{"formula": "Pca21-phase HfO2 with aluminum on 6.25% of its cation sites, 1.56% of its O sites vacant to compensate and a further 1.56% vacant without compensation", "case": "no applied stress, one SQS realization with cell contents Hf30Al2O62", "xc": "DFT-LDA", "remark": "not checked against measurements", "polycrystalline bulk modulus in the Hill approximation [GPa]": 227, "Hill shear modulus, GH [GPa]": 105}